crystal  space group  case  theory  result
Y2Sc4AlN7  R-3m  neutral Y on the Sc site (site 1 of 2), periodic cell with 42 atoms  hybrid DFT (HSE06)  calculated max. energy gap near EF 0.997 eV; calculated energy of the lowest unoccupied state relative to the highest occupied state 0.997 eV
LaRuSn3  I4mm  Sb substituting for Sn (6-fold site), 1 in 15  rev-vdW-DF2  N(E) within ~0.4 eV of EF 0.414 states/eV per atom
Y3CTe  Cmcm  Gd incorporated on the Y sublattice (14-fold site), on 1 of 18 sublattice sites  DFT (r2SCAN)  spin polarization P close to the Fermi level -1.74 %; largest on-site spin moment 6.932 Bohr magnetons
Sc3P2Bi  P63/mmc  neutral vacant Sc site (3-fold site), periodic cell with 36 atoms  DFT (r2SCAN)  N(E) within ~0.4 eV of EF 0.321 states/eV per atom
Ba2ZnAsSb  P21/m  -  SevenNet-0 (machine-learned potential)  Hill shear modulus 11.16 GPa; aggregate Young's modulus Y (VRH) 29.42 GPa; ν_VRH 0.318; longitudinal acoustic velocity (polycrystalline average) 2.923 km/s; polycrystalline shear wave velocity 1.509 km/s; Debye temperature ΘD from the average sound velocity 151.8 K
MoPd4  R-3m  -  DFT (r2SCAN)  N(E) within ~0.4 eV of EF 1.105 states/eV per atom
V2AuS4  Imm2  neutral Au on the S site (3-fold site), periodic cell with 35 atoms  DFT (r2SCAN)  average displacement of first-nearest-neighbor atoms away from the defect site 0.070 Å; largest host-atom relaxation distance 0.092 Å
ZrMoSi4C6  Pmm2  neutral vacant Zr site, periodic cell with 48 atoms  r2SCAN+SOC  N(E) within ~0.4 eV of EF 0.182 states/eV per atom